Computed values

crystal  symmetry  functional  remark  total magnetic moment per atom [μB/atom]
Hf3Zr2Nb3N8  Cmme  r2SCAN  -  0.00
Ca27SiC26Se9  P3m1  B3LYP  -  0.00
PdPtGa  Pnma  r2SCAN  -  0.00
La2ThSiTe3  P212121  r2SCAN+rVV10  -  0.00
VSi2O6  C2  r2SCAN+U  the magnetic order is undecided  0.11
PbAs2O6  P21/m  r2SCAN  -  0.00
ScTiN  P4/nmm  revTPSS  -  0.00
Fe2Pt  I41/amd  r2SCAN  -  2.12
VPt4  I4/m  PBEsol  -  0.00
TaSe2Br2  C2/m  r2SCAN+D4  -  0.00
ZnGe8N10  R-3  r2SCAN  -  0.00
Zn3WO6  P-421m  r2SCAN+rVV10  -  0.00
CaCdTe2O8  P2/c  r2SCAN  -  0.00
Mg3SiTe  R-3m  r2SCAN+rVV10  -  0.00
PbCdBr4  I41/a  r2SCAN+rVV10  -  0.00
TbPt2Sn  P63/mmc  r2SCAN  4f moments left out  0.00
Nb3Se8Br4  P2/m  r2SCAN+rVV10  -  0.00
MgPdPtPb  Cmcm  PBEsol  -  0.00
NbGa2Al  I-4m2  r2SCAN  -  0.00
Ag4Au2Ga3Al3O12  C2/m  HSE06  -  0.00
VSb2I2  P-3m1  r2SCAN+rVV10  -  0.00
CO2 (carbon dioxide)  R-3c  r2SCAN+rVV10  -  0.00
Cd2ZnTeSe2  P3m1  r2SCAN  -  0.00
Li2Pt3P  R-3m  r2SCAN  -  0.00
Ba8Ta16PoO24(PO3)(PO4)15  P1  r2SCAN  -  0.00
Na3LiO2  P-1  r2SCAN  -  0.00
Pb3ZrO8  P2/c  HSE06  -  0.00
Sr8Ca8Y7Ru8O45(BO3)  P1  HSE06  the magnetic order is undecided  0.00
Cu3AuH  Pm-3m  r2SCAN  -  0.00
PbTeI6  P-31c  r2SCAN  -  0.00
Tl2OsO6  P42/mnm  PBE0  -  0.00
spinel sodium molybdate  -  r2SCAN+rVV10  -  0.00